a-InZnO (In:Zn = 1:3), O atom (bonded to 3 In; to 3 In and 1 Zn without the defect; 1.98 Å from the defect) at interstitial H (charge -1; as a hydroxyl; nearest metals In at 2.4 Å, In at 2.5 Å, Zn at 2.6 Å, Zn at 2.8 Å and In at 3.0 Å)
functional: LAK on r2SCAN geometries
remark: such values missed their lab check; a learned potential made the glass; it may ionize in a larger cell; metals trap two of the electrons, and in HSE06 such forms are almost never as stable as charge +1; the sign means little, as η is near 1
nuclear quadrupole coupling constant C_Q of ¹⁷O: 3.60 MHz

a-InGaO (In:Ga = 1:1), O atom (bonded to 2 In and 1 Ga at 1.86 to 2.18 Å), pristine, quenched model 6
functional: LAK on r2SCAN geometries
remark: such values missed their lab check; a learned potential made the glass
nuclear quadrupole coupling constant C_Q of ¹⁷O: 5.23 MHz

a-InZnO (In:Zn = 5:1), O atom (bonded to 4 In; 3.65 Å from the defect) at an O vacancy (charge 0; the missing O was bonded to 3 In; nearest metals In at 1.5 Å, In at 1.9 Å, In at 2.7 Å, In at 2.8 Å and Zn at 2.9 Å)
functional: r2SCAN meta-GGA
remark: such values missed their lab check; a learned potential made the glass
nuclear quadrupole coupling constant C_Q of ¹⁷O: 2.35 MHz
EFG tensor asymmetry: 0.78

a-InGaO (In:Ga = 2:1), O atom (bonded to 3 In and 1 Ga; 3.99 Å from the defect) at interstitial H (charge +1; as a hydroxyl; nearest metals In at 2.3 Å, In at 2.5 Å, In at 2.8 Å, In at 2.8 Å and In at 2.8 Å)
functional: LAK on r2SCAN geometries
remark: such values missed their lab check; a learned potential made the glass
nuclear quadrupole coupling constant C_Q of ¹⁷O: -1.90 MHz

a-GaZnO (Ga:Zn = 5:1), O atom (bonded to 3 Ga; 2.84 Å from the defect) at an O vacancy with one H 2.0 Å away (charge -1; as H on metal; the missing O was bonded to 3 Ga; the metals nearest to the vacant site are Ga at 1.2 Å, Ga at 1.5 Å, Ga at 2.9 Å, Ga at 3.3 Å and Ga at 3.5 Å)
functional: HSE06 on r2SCAN geometries
remark: such values missed their lab check; a learned potential made the glass; metals trap two of the electrons; includes a lasting rearrangement of the glass
nuclear quadrupole coupling constant C_Q of ¹⁷O: 5.96 MHz

amorphous In-Ga-Zn oxide (In:Ga:Zn = 1:3:6), O atom (of a hydroxyl; neighbours Zn at 2.01 Å (which has 4 O), Zn at 2.01 Å (4 O), Ga at 2.03 Å (5 O); H at 0.997 Å; 1.0 Å from the defect) at interstitial H (charge +1; as a hydroxyl; nearest metals Zn at 2.3 Å, Zn at 2.4 Å, Ga at 2.5 Å, Zn at 2.6 Å and Ga at 2.7 Å)
functional: HSE06 on r2SCAN geometries
remark: such values missed their lab check; a learned potential made the glass
nuclear quadrupole coupling constant C_Q of ¹⁷O: -4.17 MHz
EFG tensor asymmetry: 0.48

amorphous phase of In-Ga-Zn-O with 1:4:1 cation stoichiometry, O atom (bonded to 2 Ga and 1 Zn; 2.48 Å from the defect) at an O vacancy holding two H (charge 0; as two H on metals; the missing O was bonded to 2 Ga and 1 Zn; nearest metals Ga at 1.8 Å, Ga at 2.4 Å, Zn at 2.6 Å, Ga at 3.0 Å and Ga at 3.6 Å)
functional: LAK on r2SCAN geometries
remark: such values missed their lab check; a learned potential made the glass; includes a lasting rearrangement of the glass
nuclear quadrupole coupling constant C_Q of ¹⁷O: 3.96 MHz

a-GaZnO (Ga:Zn = 2:1), O atom (bonded to 3 Ga at 1.89 to 2.08 Å), pristine, quenched model 7
functional: r2SCAN with semicore states
remark: such values missed their lab check; a learned potential made the glass
nuclear quadrupole coupling constant C_Q of ¹⁷O: 5.32 MHz